InAu2Mg3 (space group Pmc21), Pb_In, 1/4 substitution
functional: vdW-DF2
remark: doubtful: it includes the strain energy of another functional's geometry
substitution energy: 0.13 eV

Zn7Nb6 (space group R-3m), In_Zn (6-fold site), 1/28 substitution
functional: PBEsol
substitution energy: 0.38 eV

Heusler Co2MnGa (space group Fm-3m), Ru substituting for Ga, 1 in 8
functional: PBEsol
substitution energy: 1.99 eV

SnGe11 (space group P1), Al substituting for Ge (site 9 of 11), 1 in 33
functional: r²SCAN
substitution energy: 0.10 eV

In2PdPtTi2 (space group P-6m2), Pb_In (next to 3 Pd, 2 Pt and 6 Ti), 1/12 substitution
functional: N12
remark: doubtful: it includes the strain energy of another functional's geometry
substitution energy: 0.77 eV

Sn5Te7 (space group P-3m1), In_Sn (site 2 of 3), 1/15 substitution
functional: rVV10
substitution energy: -0.06 eV

AlGa4Au3Y2 (space group C222), Li_Ga (site 3 of 3), 1/12 substitution
functional: HSE06
substitution energy: 0.78 eV

Ga2Zn6Y (space group P4/mmm), Ca_Y, 1/4 substitution
functional: PET-OMAD-S (machine-learned potential)
substitution energy: 0.48 eV

In4IrBa (space group Pmma), Al_In (next to 2 Ir), 1/16 substitution
functional: PBEsol
substitution energy: -0.58 eV

AuSc5Mg4 (space group P4/mmm), Ag_Mg (8-fold site), 1/16 substitution
functional: PBEsol
substitution energy: -0.41 eV

Ga2Ba6O (space group P21/c), Cs_Ba (site 1 of 3), 1/24 substitution
functional: HSE06
remark: doubtful: it includes the strain energy of another functional's geometry
substitution energy: 0.92 eV

ordered InP0.5Sb0.5 (space group Pm), Cd_In (site 4 of 6), 1/12 substitution
functional: PBEsol
remark: doubtful
substitution energy: 0.41 eV

2H epsilon-gallium selenide, Rh_Ga (site 1 of 2), 1/16 substitution
functional: r²SCAN+D3(BJ)-ATM
remark: doubtful
substitution energy: 2.07 eV

PdTa2S6 (space group C2/m), Br_S (site 2 of 3), 1/18 substitution
functional: rVV10
substitution energy: 0.27 eV

Sc3Pd4Ag (space group R-3m), Cu substituting for Pd (next to 3 Ag, 6 Pd and 5 Sc), 1 in 16
functional: OFR2
remark: doubtful: it includes the strain energy of another functional's geometry
substitution energy: 1.13 eV

Hf6N2O (space group P-31m), P_N, 1/6 substitution
functional: r²SCAN
remark: doubtful
substitution energy: 2.22 eV

GaIrSc (space group Pnma), Zn_Ga, 1/8 substitution
functional: r²SCAN+SOC
remark: doubtful: it includes the strain energy of another functional's geometry
substitution energy: 0.72 eV

KLiCu2Br4 (space group I222), Na substituting for Li, 1 in 4
functional: MACE-MPA-0 (machine-learned potential)
substitution energy: 0.08 eV

GeSiC3 (space group Cm), B_C (site 6 of 6), 1/18 substitution
functional: HSE06
substitution energy: -2.53 eV

In7P2Sb5 (space group P1), Ge_Sb (site 5 of 5), 1/10 substitution
functional: r²SCAN
substitution energy: 0.84 eV

InAg2MgF7 weberite, Hg_In, 1/4 substitution
functional: HSE06
remark: doubtful: it includes the strain energy of another functional's geometry
substitution energy: 5.66 eV

Ti3Pt (space group Pm-3n), Au substituting for Ti, 1 in 24
functional: SOGGA
remark: doubtful: it includes the strain energy of another functional's geometry
substitution energy: -0.18 eV

In2PtSc (space group Cmcm), Ag_In, 1/16 substitution
functional: PBEsol
substitution energy: 0.31 eV

CaF2-type platinum dialuminide, Fe_Pt, 1/16 substitution
functional: GAM
substitution energy: 2.29 eV

IrTi3Zr2 (space group R-3m), Ta_Zr, 1/8 substitution
functional: PBEsol
substitution energy: 0.38 eV

VY3O6 (space group R-3), N_O (site 2 of 2), 1/24 substitution
functional: r²SCAN+D3(BJ)-ATM
remark: doubtful: it includes the strain energy of another functional's geometry
substitution energy: 3.41 eV

Hf2Nb2TiC5 (space group R3m), Ta substituting for Ti, 1 in 4
functional: PBEsol
substitution energy: 0.13 eV

Zr6RhAl2 (space group P-62m), Si substituting for Al, 1 in 6
functional: mBEEF
remark: doubtful: it includes the strain energy of another functional's geometry
substitution energy: -0.75 eV

Zn10Cu2Mg (space group P-1), Au_Cu (site 2 of 2), 1/4 substitution
functional: PBEsol
substitution energy: -0.17 eV

edgarite (FeNb3S6), Zn_Fe, 1/4 substitution
functional: r²SCAN
remark: doubtful: the run may have ended in a false, metastable or unconverged electronic or spin state
substitution energy: -0.56 eV

IrNb3 (space group Pm-3n), Zr_Ir, 1/8 substitution
functional: PBEsol
remark: doubtful
substitution energy: 2.45 eV

Zr3O (space group P6322), Cl substituting for O, 1 in 6
functional: r²SCAN
substitution energy: 4.42 eV